Computed values

| Formula | Case | Theory | Remark | Result |
|---|---|---|---|---|
| aluminium nitride | Ir incorporated on the Al sublattice (Ir_{Al}), defect conc. 1E20/cm3, q = -1, 3 unpaired e⁻, excl. free-carrier scattering | r2SCAN + T-matrix and Boltzmann transport | this method missed its lab check on dopants that give free carriers; the defect's scattering is probably a little low; leaves out scattering by the defect's spin or reorientation | in-plane (⊥ c) lattice thermal conductivity at room temperature 109 W m-1 K-1; c-axis lattice thermal conductivity κL at room temperature 119 W m-1 K-1 |
| indium(III) nitride | Hf incorporated on the In sublattice (Hf_{In}), +1 charge state, 1 × 10²⁰ defects per cm³, excluding phonon scattering by free carriers | PBEsol (partly with r2SCAN force constants) + T-matrix and Boltzmann transport | the same calculation in r2SCAN missed its lab check on dopants that give free carriers; the defect's scattering is probably a little low; the host's gap nearly or wholly closes in this functional | in-plane (⊥ c) lattice thermal conductivity at room temperature 87.0 W m-1 K-1; c-axis lattice thermal conductivity κL at room temperature 92.0 W m-1 K-1 |
| corundum (aluminium oxide) | C incorporated on the Al sublattice (C_{Al}), q = -1, defect density 1×10²⁰ cm⁻³, without phonon-carrier scattering, orientational average | HSE06 (partly with r2SCAN force constants) + T-matrix and Boltzmann transport | the same calculation in r2SCAN missed its lab check on dopants that give free carriers; the defect's scattering is probably a little low | lattice contribution to thermal conductivity at room temperature including boundary scattering with Lb = 20 nm 10.3 W m-1 K-1; lattice contribution to thermal conductivity at room temperature including boundary scattering with Lb = 100 nm 16.0 W m-1 K-1; lattice contribution to thermal conductivity at room temperature including boundary scattering with Lb = 1000 nm 23.4 W m-1 K-1 |
| aluminium antimonide | Mo incorporated on the Al sublattice (Mo_{Al}), defect conc. 1E20/cm3, q = +1, 2 unpaired e⁻, excl. free-carrier scattering | r2SCAN + T-matrix and Boltzmann transport | this method missed its lab check on dopants that give free carriers; leaves out scattering by the defect's spin or reorientation | κ_lat at room temperature with the defects modeled as pure mass disorder 39.9 W m-1 K-1 |